DFT results

H-terminated Si(100)-(2×1) (one H per dimer atom), gain peak (mostly the antisymmetric deformation of CH3 bonded to C; the lower in wavenumber of 2 such) in the infrared difference spectrum (after less before, reacting groups only, field normal to the surface, 20 cm-1 line width) of the step Si-H* + Hf(NEt2)4 → Si-Hf(NEt2)3* + HNEt2, 1.2 nm² cell by r²SCAN+rVV10 (remark: the product may have lower forms) => harmonic frequency 1469 cm^-1
BAs (space group F-43m) doped with S to 2.3×10²¹ cm⁻³ (6.25% substitution of As), periodic array of neutral dopants, at the undoped r2SCAN lattice, no spin-orbit coupling by r2SCAN meta-GGA (remark: not checked against measurements) => theoretical undoped host band gap 1.364 eV
pristine Re(0001), C atom (in C2H6N; bonded to 3 H and N; one of 2 alike) of the adsorbed product of the step SiMe3(NMe2) → SiMe3* + NMe2*, coverage 0.95 per nm² by PBEsol ΔSCF on r²SCAN+rVV10 geometries (remark: its lab check passed, but had no case like this; the product may have lower forms) => C 1s BE (vs. E_F, one-point calibration to experiment) 285.21 eV
N dangling bond (backed by two Si) with Se in place of the N near the interface of SiO2 on Si3N4, 4.4 Å into the amorphous Si3N4 from interface 1 by HISS (remark: one site in one model; shallow levels aren't counted) => preferred charge state for a Fermi level at the valence band top of amorphous Si3N4 2 e, equilibrium defect charge in the n-type limit, E_F = E_C of amorphous Si3N4 0.00 e
non-crystalline Ga2O3, Ga atom (neighbours O at 1.82, 1.85, 1.96 and 1.97 Å; nearest metal Ga at 3.14 Å; 3.32 Å from the defect) at an O vacancy (charge +2; the missing O was bonded to 3 Ga; nearest metals Ga at 1.6 Å, Ga at 2.5 Å, Ga at 2.7 Å, Ga at 3.2 Å and Ga at 3.3 Å) by r²SCAN ΔSCF (remark: not checked against measurements; a learned potential made the glass; without the cell's charged background, about 0.2 eV higher per unit of positive charge) => gallium 2p core-level binding energy minus its mean value in the film without defects 0.61 eV
non-crystalline Ga-Zn oxide of metal composition Ga:Zn = 2:1, O atom (bonded to 2 Ga and 1 Zn; 3.94 Å from the defect) at interstitial H (charge -1; as H on metal; nearest metals Ga at 1.6 Å, Ga at 3.3 Å, Ga at 3.4 Å, Ga at 3.5 Å and Ga at 3.5 Å) by r2SCAN meta-GGA (remark: such values missed their lab check; a learned potential made the glass; usually not the lowest form at this charge) => C_Q(¹⁷O) 5.74 MHz, asymmetry parameter η of the electric field gradient tensor 0.78
GaSb (space group F-43m) doped with 5.5×10²⁰ cm⁻³ Ge occupying 3.12% of the Sb sublattice, periodic array of neutral dopants, at the undoped r2SCAN+rVV10 lattice by r2SCAN meta-GGA (remark: not checked against measurements) => theoretical strain-only band gap change ΔE_g on doping 0.055 eV
amorphous InGaZnO4 (cooled at 3 K/ps), O atom (neighbours Ga at 1.81 Å (which has 4 O), In at 2.13 Å (6 O), In at 2.20 Å (5 O), In at 2.63 Å (5 O); 2.5 Å from the defect) at an O vacancy (charge 0; the missing O was bonded to 2 In and 1 Ga; nearest metals Ga at 1.5 Å, In at 1.8 Å, In at 2.4 Å, Zn at 3.2 Å and Zn at 3.2 Å), 1 eV broadening, energy scale calibrated to ZnO's measured peak by r²SCAN with half a core hole (remark: such values missed their lab check; a learned potential made the glass) => oxygen K-edge photoabsorption onset (defined by σ reaching 0.25 Mb) 531.62 eV, E_centroid (O K-edge XAS, 528–548 eV) 538.85 eV, oxygen K-edge absorption peak energy (1st of 4 peaks) 533.6 eV, energy position of oxygen K-edge XANES peak 2 of 4 535.3 eV, O K-edge XAS peak energy E_peak (3rd of 4) 538.5 eV, photon energy of the 4th of 4 absorption maxima at the oxygen K edge 540.7 eV